Calculated properties

At the DFT (PBEsol) level, NiPtZn6 in No. 129 (2 + 2 superlattice) shows a N(E) within ~0.4 eV of EF of 0.264 states/eV per atom. According to DFT (PBEsol), FeB-type TiSi in No. 62 has a N(E) within ~0.4 eV of EF of 0.400 states/eV per atom. According to DFT-LDA, Cu4Ge2Se3S3 in Pmm2 (1 + 1 superlattice) has a N(E) within ~0.4 eV of EF of 0.179 states/eV per atom. According to optB88-vdW, CoAgPtNiAl4 in No. 47 (1 + 1 superlattice) has a N(E) within ~0.4 eV of EF of 0.438 states/eV per atom, an electron spin polarization in an energy window around EF of -4.89 % and a maximum spin magnetic moment on a single atom of 0.263 μB. According to r2SCAN meta-GGA, ordered Cd0.5Hg0.5Se in No. 123 (1 + 1 superlattice) has a N(E) within ~0.4 eV of EF of 0.287 states/eV per atom. At the PBEsol+SOC level, TmCd3 in Pm-3m shows a N(E) within ~0.4 eV of EF of 2.338 states/eV per atom, a maximum spin magnetic moment on a single atom of 1.126 μB and a maximum absolute local orbital moment of 2.268 μB. At the r2SCAN meta-GGA level, VPdAu in No. 59 (2 + 2 superlattice) shows a N(E) within ~0.4 eV of EF of 0.798 states/eV per atom. According to DFT (PBEsol), A15 Ta3Ge in Pm-3n has a N(E) within ~0.4 eV of EF of 0.934 states/eV per atom. At the LAK level, LuScSe4 in P4mm (1 + 1 superlattice) shows a N(E) within ~0.4 eV of EF of 0.146 states/eV per atom. At the r2SCAN+rVV10 level, Cu5Al in P-62m shows a N(E) within ~0.4 eV of EF of 0.273 states/eV per atom. At the HSE06 hybrid DFT level, ReMoB2 in No. 13 (2 + 2 superlattice) shows a N(E) within ~0.4 eV of EF of 0.403 states/eV per atom. According to WC, Ti6GeSb in No. 38 (1 + 1 superlattice) has a N(E) within ~0.4 eV of EF of 1.004 states/eV per atom. At the r2SCAN+D3(BJ) level, Ga in No. 63 shows a N(E) within ~0.4 eV of EF of 0.316 states/eV per atom. At the DFT-LDA level, Co2Cu3Pd3 in Pmmm (1 + 1 superlattice) shows a N(E) within ~0.4 eV of EF of 1.171 states/eV per atom, an electron spin polarization in an energy window around EF of -68.77 % and a maximum spin magnetic moment on a single atom of 1.948 μB. According to HSE06 hybrid DFT, LaAg2AlPb in No. 107 (1 + 1 superlattice) has a N(E) within ~0.4 eV of EF of 0.314 states/eV per atom. According to MS-PBEl, TaTiCo2 in No. 123 (1 + 1 superlattice) has a N(E) within ~0.4 eV of EF of 0.724 states/eV per atom, an electron spin polarization in an energy window around EF of 66.11 % and a maximum spin magnetic moment on a single atom of 1.429 μB. At the DFT (PBEsol) level, MgRu2CoC in No. 123 shows a N(E) within ~0.4 eV of EF of 1.030 states/eV per atom. At the DFT (PBEsol) level, Mo2B3 in Cmcm shows a N(E) within ~0.4 eV of EF of 0.423 states/eV per atom. According to BEEF-vdW, ErIrSi3 in I4mm has a N(E) within ~0.4 eV of EF of 1.057 states/eV per atom, an electron spin polarization in an energy window around EF of -72.44 % and a maximum spin magnetic moment on a single atom of 2.424 μB. At the r2SCAN meta-GGA level, MoCoRhAl3 in No. 51 (2 + 2 superlattice) (remark: doubtful: a reported test of magnetic order or of stability may not show what is said of it) shows a N(E) within ~0.4 eV of EF of 0.519 states/eV per atom. At the rSCAN level, Re2S2TeSe in Imm2 (1 + 1 superlattice) shows a N(E) within ~0.4 eV of EF of 0.147 states/eV per atom. According to DFT (PBEsol), TiRhNi4 in No. 216 has a N(E) within ~0.4 eV of EF of 1.415 states/eV per atom, a polycrystalline shear modulus in the Voigt-Reuss-Hill approximation of 110.3 GPa, an isotropic Young's modulus in the Voigt–Reuss–Hill (VRH) scheme of 285.7 GPa, a single-crystal elastic constant C11 of 370.6 GPa, a single-crystal elastic constant C12 of 163.1 GPa and a single-crystal elastic constant C44 of 114.9 GPa. At the HSEsol level, Ti4Cu3Ni3 in No. 65 (1 + 1 superlattice) shows a N(E) within ~0.4 eV of EF of 0.362 states/eV per atom, an electron spin polarization in an energy window around EF of 20.17 % and a maximum spin magnetic moment on a single atom of 0.877 μB. According to SG4, HfZrN in No. 10 has a N(E) within ~0.4 eV of EF of 0.708 states/eV per atom. According to BEEF-vdW, VCrB2 in No. 38 (3 + 3 superlattice) has a N(E) within ~0.4 eV of EF of 0.539 states/eV per atom. At the PBEsol+SOC level, NpGa2 in P6/mmm shows a N(E) within ~0.4 eV of EF of 1.329 states/eV per atom, a maximum spin magnetic moment on a single atom of 3.148 μB and a maximum absolute local orbital moment of 2.587 μB. At the WC level, Ag2BiSb in No. 51 (1 + 1 superlattice) shows a N(E) within ~0.4 eV of EF of 0.436 states/eV per atom. According to r2SCAN meta-GGA, Al2PSb in R-3m has a N(E) within ~0.4 eV of EF of 0.332 states/eV per atom. At the r2SCAN meta-GGA level, SrNiPdGaSi in P4/nmm (1 + 1 superlattice) shows a N(E) within ~0.4 eV of EF of 0.541 states/eV per atom. According to DFT-LDA, Hf6FeSe2 in No. 189 has a N(E) within ~0.4 eV of EF of 0.706 states/eV per atom. At the DFT (PBEsol) level, Sc2GaS in No. 194 shows a N(E) within ~0.4 eV of EF of 0.530 states/eV per atom. At the WC level, Nb2V2Pt in No. 10 (1 + 1 superlattice) shows a N(E) within ~0.4 eV of EF of 1.167 states/eV per atom.